Calculated properties

We ran DFT (r2SCAN) on the dilute limit of Nb doping in Hf6CN2 (P-31m, trigonal) and found that its Nb solution enthalpy is 0.36 eV, its heat of solution of niobium at its solubility limit is 0.36 eV and its volume change per Nb solute atom is -3.6 Å^3.
We ran DFT (r2SCAN) on the dilute limit of Nb doping in V5SiC2 (I4/mcm, tetragonal) and found that its Nb solution enthalpy is 0.15 eV, its heat of solution of niobium at its solubility limit is 0.72 eV and its volume change per Nb solute atom is 5.0 Å^3.
We ran DFT (r2SCAN) on a dilute Nb solute in MoRu3 (P63/mmc) and found that its Nb solution enthalpy is -0.44 eV, its heat of solution of niobium at its solubility limit is 0.30 eV and its volume change per Nb solute atom is 2.2 Å^3.
We ran DFT (r2SCAN) on the dilute limit of Nb doping in cubic ZrN and found that its Nb solution enthalpy is -1.13 eV, its heat of solution of niobium at its solubility limit is 0.38 eV and its volume change per Nb solute atom is -2.7 Å^3.
We ran DFT (r2SCAN) on a dilute Nb solute in Ti3SiN (Cmcm) and found that its Nb solution enthalpy is -0.37 eV, its heat of solution of niobium at its solubility limit is 0.33 eV and its volume change per Nb solute atom is 1.5 Å^3.